First-principles data

| Crystal | Theory | Shortest adsorbate-surface Mo-Mo bond length [Å] | Smallest bond length between Cl of the adsorbate and Mo of the surface [Å] | Internal Mo-Cl bond length of the adsorbate [Å] |
|---|---|---|---|---|
| MoCl on the (111) surface of molybdenum | rev-vdW-DF2 | 2.46 | 2.50 | 2.46 |